First-principles data

| crystal | symmetry | system | method | density of states at the Fermi level [states/eV per atom] | mean magnitude of the group velocity on the Fermi surface [10⁵ m/s] | strain energy Es [meV/atom] | mean in-plane stress σ∥ (positive = tensile) [GPa] |
|---|---|---|---|---|---|---|---|
| Ni2AgSn | Fm-3m | (111) in-plane biaxial strain of +2.4% | GGA-PBEsol | 0.576 | 6.134 | 13.99 | 6.393 |